Computed values

| Crystal | Space group | Theory | Result | expt. |
|---|---|---|---|---|
| orthorhombic Os2Si3 | Pbcn | r2SCAN meta-GGA | formation energy relative to the convex hull 0.0 meV/atom; cohesive energy per atom 6.50 eV atom⁻¹; density 11.01 g cm⁻³; heat of formation with spin-orbit effects included -0.420 eV atom⁻¹ | density = 11.15 g/cm³ (orthorhombic Ru2Ge3 type, X-ray density), formation enthalpy = -49.5 kcal/mol (298 K) |
| Ba5AlMo2O11 | Pnma | r2SCAN+U | E_f -2.9 eV atom⁻¹ | - |
| triclinic NiCr3P6Te2O24 | P1 | r2SCAN+U | minimum P–O interatomic distance 1.49 Å; minimum Cr–O interatomic distance 1.89 Å; minimum Ni–O interatomic distance 1.90 Å; minimum Te–O interatomic distance 1.97 Å | - |
| monoclinic Au2F | C2 | r2SCAN meta-GGA | minimum Au–F interatomic distance 2.16 Å | - |
| SrInSn4 | F-43m | r2SCAN meta-GGA | interband imaginary permittivity ε″ at 3 eV 10; interband imaginary permittivity ε″ at 5 eV 2.6 | - |
| tetragonal La5Ru2Ga | I4/mcm | r2SCAN meta-GGA | volume-normalised absorption cross-section of a small spherical particle in water over 400–700 nm 14 μm²/μm³; volume-normalised absorption cross-section of a small spherical particle in water over 700–1350 nm 3.7 μm²/μm³ | - |
| monoclinic KCu(HSeO3)2Br | P2/c | r2SCAN+U | electric field gradient V_zz at Se -38.2 ×10²¹ V/m²; EFG asymmetry (Se) 0.28; electric field gradient V_zz at Br 8.76 ×10²¹ V/m²; EFG asymmetry (Br) 0.56; size of the Br NMR quadrupolar coupling C_Q 65.4 MHz; Br NQR frequency ν_NQR (highest line) 34.4 MHz | - |
| rhombohedral BaCaPdAg | R3m | r2SCAN meta-GGA | Ba 5d projected DOS at the Fermi level (states/eV per Ba atom) 0.68; Ca 3d projected DOS at the Fermi level (states/eV per Ca atom) 0.33; Pd 4d projected DOS at the Fermi level (states/eV per Pd atom) 0.072; Ag 4d projected DOS at the Fermi level (states/eV per Ag atom) 0.017 | - |
| tetragonal ordered Mg0.5Zn0.5SiP2 | I-4 | r2SCAN shifted to the HSE06 gap | theoretical E_onset − E_g 0.79 eV; photon energy at which the direct absorption coefficient reaches 10 μm⁻¹ 3.26 eV; α_dir(589 nm) 0.00 per μm; maximum theoretical PV efficiency for a 0.5-micrometer-thick absorber (direct absorption only) 6.1 % | - |
| tetragonal Na2NpCl6 | P42/mnm | r2SCAN+rVV10 | conduction-band effective mass parallel to the ab plane 23 m_0 | - |
| NaLiCdF4 | Imma | r2SCAN with spin–orbit coupling | SOC-induced valence-band spin splitting 0.00 meV; VB spin-splitting coefficient α 0.00 eV Å; conduction-band spin splitting 0.00 meV; conduction-band spin-splitting constant α 0.00 eV Å | - |
| orthorhombic HoPd2Ge | Pnma | r2SCAN meta-GGA | reflectance at 450 nm 47 %; reflectance at 550 nm 53 %; reflectance at 633 nm 54 %; reflectance at 650 nm 53 % | - |